* bilayer of α-In2Se3 (fourfold side up) on α-In2Se3 (fourfold side down) midway between AbBcA BaCcB and AbBcA CbAaC stacking, in-plane lattice strained -1% along both axes, site letters run upward, cations lowercase and anions uppercase: r²SCAN+rVV10 (remark: not checked against measurements; a layer's own planes slip at some shifts, so it may keep its form only by symmetry) energy measured from that of the AbBcA BaCcB stacking sequence 20.35 meV per unit cell, interlayer spacing d (between the facing atomic planes) 3.232 Å